CsRb₂KAu₄ in No. 166 | r2SCAN shifted to the HSE06 gap + spin-orbit coupling | refractive index at 589 nm (across c): 3.32 | refractive index at 589 nm (along c): 3.29
CaPa₂MoO₈ in No. 65 | r2SCAN shifted to the HSE06 gap | refractive index at 589 nm (along a): 2.39 | refractive index at 589 nm (along b): 2.09 | refractive index at 589 nm (along c): 2.31
Ba₃S₄I₂ in No. 15 | r2SCAN+rVV10 shifted to the HSE06 gap | refractive index at 589 nm (at 34° from c): 2.11 | refractive index at 589 nm (at 46° from a): 2.23 | refractive index at 589 nm (along b): 2.23
Lu2MgCrO6 in P-1 | r2SCAN+U shifted to the HSE06 gap | refractive index at 589 nm (at 41° from c): 2.08 | refractive index at 589 nm (at 40° from b): 2.25 | refractive index at 589 nm (at 47° from a): 2.38
RbAuThS₃ in No. 63 | r2SCAN+rVV10 shifted to the HSE06 gap | refractive index at 589 nm (along a): 2.59 | refractive index at 589 nm (along b): 2.36 | refractive index at 589 nm (along c): 2.63
NaGaBr₃ in No. 11 | r2SCAN+rVV10 shifted to the HSE06 gap | refractive index at 589 nm (at 40° from c): 1.89 | refractive index at 589 nm (along b): 1.89 | refractive index at 589 nm (at 39° from a): 1.91
Li₂La₃AmSb₂O₁₂ in No. 1 | r2SCAN shifted to the HSE06 gap | refractive index at 589 nm (at 11° from c): 1.92 | refractive index at 589 nm (at 10° from b): 1.93 | refractive index at 589 nm (at 12° from a): 1.94
RbTl2SbO4 in Cm | r2SCAN shifted to the HSE06 gap | refractive index at 589 nm (at 21° from a): 2.04 | refractive index at 589 nm (at 60° from c): 2.11 | refractive index at 589 nm (along b): 2.12
NbO₂ in No. 14 | r2SCAN shifted to the HSE06 gap | refractive index at 589 nm (at 30° from c): 2.04 | refractive index at 589 nm (at 34° from a): 2.41 | refractive index at 589 nm (along b): 3.08
CsRb2FeCl5 in I4/mcm | r2SCAN+U+rVV10 shifted to the HSE06 gap | refractive index at 589 nm (across c): 1.67 | refractive index at 589 nm (along c): 1.68
Cs2TlIn3F12 in R-3m | r2SCAN shifted to the HSE06 gap | refractive index at 589 nm (across c): 1.53 | refractive index at 589 nm (along c): 1.56
Rb₄CeNp₃S₈ in No. 166 | r2SCAN+rVV10 shifted to the HSE06 gap | refractive index at 589 nm (across c): 2.91 | refractive index at 589 nm (along c): 2.20
Er3Si3O10F in P21/c | r2SCAN shifted to the HSE06 gap | refractive index at 589 nm (along b): 1.71 | refractive index at 589 nm (at 5° from a): 1.73 | refractive index at 589 nm (nearly perpendicular to the ab plane): 1.74
K2LiTiP2 in Ibam | r2SCAN shifted to the HSE06 gap | refractive index at 589 nm (along a): 2.64 | refractive index at 589 nm (along b): 2.49 | refractive index at 589 nm (along c): 3.15
LiCuF₄ in No. 12 | r2SCAN shifted to the HSE06 gap | refractive index at 589 nm (at 34° from a): 1.43 | refractive index at 589 nm (at 43° from c): 1.86 | refractive index at 589 nm (along b): 1.86
AgBiO₂ in No. 12 | r2SCAN shifted to the HSE06 gap | refractive index at 589 nm (at 29° from a): 2.35 | refractive index at 589 nm (at 36° from c): 2.43 | refractive index at 589 nm (along b): 2.57
RbNaUCl₆ in No. 163 | r2SCAN+U shifted to the HSE06 gap | refractive index at 589 nm (across c): 1.63 | refractive index at 589 nm (along c): 1.62
Li₂RuTeO₆ in No. 34 | r2SCAN shifted to the HSE06 gap | refractive index at 589 nm (along a): 2.11 | refractive index at 589 nm (along b): 3.06 | refractive index at 589 nm (along c): 2.63
CsSeF₆ in No. 166 | r2SCAN shifted to the HSE06 gap | refractive index at 589 nm (across c): 1.43 | refractive index at 589 nm (along c): 1.40
FrKAt2 in R-3m | r2SCAN shifted to the HSE06 gap + spin-orbit coupling | refractive index at 589 nm (across c): 1.92 | refractive index at 589 nm (along c): 1.94
Eu2GeRuO8 in P1 | r2SCAN shifted to the HSE06 gap | refractive index at 589 nm (at 55° from a): 2.63 | refractive index at 589 nm (at 33° from b): 2.92 | refractive index at 589 nm (at 29° from c): 3.04
Tb3NTe3 in P21/c | r2SCAN+rVV10 shifted to the HSE06 gap | refractive index at 589 nm (along b): 3.24 | refractive index at 589 nm (at 5° from c): 3.50 | refractive index at 589 nm (nearly perpendicular to the bc plane): 3.82
C₃H₁₄FGe₂InN₂O₇ in No. 2 | r2SCAN+rVV10 shifted to the HSE06 gap | refractive index at 589 nm (at 32° from b): 1.62 | refractive index at 589 nm (at 25° from c): 1.63 | refractive index at 589 nm (at 31° from a): 1.64
RbLaMgCl₆ in No. 163 | r2SCAN+rVV10 shifted to the HSE06 gap | refractive index at 589 nm (across c): 1.65 | refractive index at 589 nm (along c): 1.62